First-principles data

1. Si vacancy close to the SiO2/strained Si0.5Ge0.5(001) interface (in-plane lattice constant of Si), at a depth of 2.2 Å in the Si0.5Ge0.5 from interface 1, with 2 Ge + 2 Si as nearest neighbors: DFT-r2SCAN (remark: one site in one model; not converged with the cell's size; the same calculation in HSE06 missed its lab check) thermodynamic charge transition level ε(0/-1) referenced to the Si0.5Ge0.5 valence band maximum 0.14 eV
2. Ge vacancy with added 2 H near the interface of pseudomorphic Si0.5Ge0.5 on Si(001), d_int = 3.5 Å (in Si0.5Ge0.5, from interface #1): DFT-r2SCAN (remark: one site in one model; the same calculation in HSE06 missed its lab check) thermodynamic charge transition level ε(0/-1) referenced to the Si0.5Ge0.5 valence band maximum 0.20 eV
3. interstitial H atom close to the interface of HfO2/SiO2 with Si0.5Ge0.5(001) pseudomorphically strained to Si, 1.3 Å deep in a-SiO2 from interface 1 (top (001) surface of Si0.5Ge0.5), bonded to 1 Si at q = +1, to 1 Si at q = -1: DFT-HSE06 (remark: one site in one model; a metastable level; its rebonding leaves an atom further out short of a bond; not converged with the cell's size; this method missed its lab check) thermodynamic charge transition level ε(+1/0) referenced to the Si0.5Ge0.5 valence band maximum 0.09 eV, distance below the Si0.5Ge0.5 CBM of the Fermi level at which charge states +1 and 0 have equal formation energy 0.65 eV, ε(+1/0) − E_VBM, a-SiO2 4.48 eV, separation between the amorphous SiO2 conduction-band edge and the +1/0 trap level, EC − Et 2.99 eV, ε(+1/0) − E_VBM, a-HfO2 3.80 eV, separation between the amorphous HfO2 conduction-band edge and the +1/0 trap level, EC − Et 1.76 eV